Simulation summary

hybrid DFT (HSE06) gives AuSn2 (Pnnm) (+1.5% biaxial strain in the (010) plane) a lowest ω_opt(Γ) (< 0 if imaginary) of 43.14 cm⁻¹.
r2SCAN+SOC predicts that InTa3 (P4/mmm) has a D(E) averaged from about 0.2 eV below to about 0.2 eV above EF of 0.561 states/eV per atom and a mean Fermi speed of 3.647 10⁵ m/s.
DFT (r2SCAN) gives Fe2MnTi3 (P4/mmm) (at p = 8 GPa) a D(E) averaged from about 0.2 eV below to about 0.2 eV above EF of 0.419 states/eV per atom, a spin polarisation of the electronic states near the Fermi level of -51.76 % and a largest single-site spin moment (m_max) of 1.099 μ_B.
PET-MAD-S 1.6+D3(BJ) (machine-learned potential) gives cubic barium zirconium oxide ([001] axis strained uniaxially by +2%) an E(ε) − E(0) of 5.025 meV atom⁻¹ and a uniaxial normal stress (compression negative) of 5.267 GPa.
DFT-PBEsol gives Al5AsSb4 (Imm2) (at p = 2 GPa) a cell volume per atom of 27.0 Å3/atom.
DFT-PBEsol gives Sn2SiGe2 (Cm) a transverse wave speed cT in a polycrystalline solid of 2.585 km/s and a Debye temperature ΘD from the average sound velocity of 286.4 K.
DFT (r2SCAN) predicts that Al4GaN2P3 (I-4m2) (+1.6% biaxial strain parallel to (001)) has an a-axis length of 3.637 angstrom, a c lattice constant of 24.12 angstrom, a ρ of 3.109 g/cm3, an average nearest-neighbor distance of 2.133 angstrom, a minimum first-shell distance around Ga of 2.304 angstrom and a largest Ga–ligand distance in the first coordination shell of 2.304 angstrom.
hybrid DFT (HSE06) predicts that V2NbCN2 (Amm2) (remark: doubtful: it includes the strain energy of another functional's geometry) has a formation energy of -0.87 eV atom⁻¹.
DFT (r2SCAN) predicts that ZnBeTe2 (P3m1) has an effective mass of electrons of 0.36 m0.
DFT (LDA) predicts that PtNiTa10 (C2/m) (remark: doubtful: it includes the strain energy of another functional's geometry) has a formation energy of -0.11 eV atom⁻¹.
DFT (r2SCAN) gives MgSrSe2 (R3m) a cell volume per atom of 25.4 Å3/atom.
DFT-PBEsol gives Cd4SSeTe2 (R3m) a shear modulus (VRH average) of 14.57 GPa, a Young's modulus E in the Hill approximation of 39.60 GPa, an elastic modulus C11 of 69.98 GPa, an elastic modulus C12 of 36.57 GPa, an elastic modulus C13 of 33.12 GPa and an elastic modulus C33 of 76.73 GPa.
DFT-PBEsol predicts that Gd2ScInO (P4/mmm) (remark: not the ground state; doubtful) has a ρ of 8.026 g/cm3, an a-axis length of 4.806 angstrom, a c lattice constant of 4.392 angstrom and a mean bond length between the Gd site and its 2 nearest neighbours of 2.403 angstrom.
mBEEF predicts that nickel diselenide (NiSe2) (P-3m1) has a D(E) averaged from about 0.2 eV below to about 0.2 eV above EF of 0.427 states/eV per atom and a mean Fermi speed of 4.766 10⁵ m/s.
DFT (r2SCAN) gives CuScBiCrO6 (Cm) a cell volume per atom of 11.4 Å3/atom.
DFT (r2SCAN) gives Li2AcAlTe3S (Cm) an average distance from Te to its 3 nearest neighbors of 2.753 angstrom.